Calculations on a (100) slab of PbSnS2 [Pmmn] (4.1 Å thick film) with GGA-PBEsol yield an average nearest-neighbor distance ⟨dNN⟩ of 2.624 Å, a slab thickness d between the centres of the outermost atoms of 2.080 Å and a minimum interatomic distance of 2.592 Å.

Calculations on a (10-10) slab of Hf2VC3 [P-3m1] (10.9 Å thick film) with r²SCAN yield an average nearest-neighbor distance ⟨dNN⟩ of 2.023 Å, a slab thickness d between the centres of the outermost atoms of 10.10 Å and a minimum interatomic distance of 1.619 Å.

With HSE06+D3, we obtain for an ultrathin sheet of Ag2HfCl6 [P-31m] (2-layer stack) an average nearest-neighbor distance ⟨dNN⟩ of 2.521 Å, a height difference Δz between the highest and lowest atoms of 8.937 Å and a mean layer spacing of 6.044 Å.

With r²SCAN, we obtain for a (101) slab of TaNb4Ga3 [I4/mcm] (9.1 Å thick film) an average nearest-neighbor distance ⟨dNN⟩ of 2.664 Å, a slab thickness d between the centres of the outermost atoms of 7.551 Å and a minimum interatomic distance of 2.556 Å.

With HSE, we obtain for the (11-20) surface of Mg2CdZnTe4 [R3m] (9.0 Å film) an average nearest-neighbor distance ⟨dNN⟩ of 2.707 Å, a slab thickness d between the centres of the outermost atoms of 7.493 Å and a minimum interatomic distance of 2.596 Å.

Calculations on a (10-10) slab of Mg3Y3Au2Ga [P-62m] (19.7 Å thick film) with r²SCAN yield an average nearest-neighbor distance ⟨dNN⟩ of 2.872 Å, a slab thickness d between the centres of the outermost atoms of 18.30 Å and a minimum interatomic distance of 2.744 Å.

With r²SCAN, we obtain for a (11-20) slab of Ti2Ir3Sn2 [R3m] (6.6 Å thick film) an average nearest-neighbor distance ⟨dNN⟩ of 2.603 Å, a slab thickness d between the centres of the outermost atoms of 5.029 Å and a minimum interatomic distance of 2.479 Å.

With r²SCAN, we obtain for a (010) slab of Hf2PtGe2 [C2/m] (6.1 Å thick film) an average nearest-neighbor distance ⟨dNN⟩ of 2.622 Å, a slab thickness d between the centres of the outermost atoms of 5.002 Å and a minimum interatomic distance of 2.372 Å.